Sc3Ta2WC6 (space group C2/m) / r2SCAN meta-GGA / average QTAIM charge of Sc: 1.72 e / average QTAIM charge of Ta: 2.10 e / average QTAIM charge of W: 1.86 e / average QTAIM charge of C: -1.87 e